- rhombohedral RuPt₄ (No. 166): DFT-r2SCAN cell volume per atom 15 Å³ per atom
- tetragonal Y₅Au₂Bi (No. 140): DFT-r2SCAN DOS(E_F) (with SOC) 0.85 per eV per atom
- LaMgAuAl2 (Imm2): DFT-r2SCAN volume-normalised absorption cross-section of a small spherical particle in water over 400–700 nm 17 μm²/μm³, volume-normalised absorption cross-section of a small spherical particle in water over 700–1350 nm 5.2 μm²/μm³
- tetragonal MoPd₃Pt₁₂ (No. 123): DFT-r2SCAN N_4d(E_F) of Mo in states/(eV·Mo atom) 1.38, N_4d(E_F) of Pd in states/(eV·Pd atom) 1.40, N_5d(E_F) of Pt in states/(eV·Pt atom) 1.28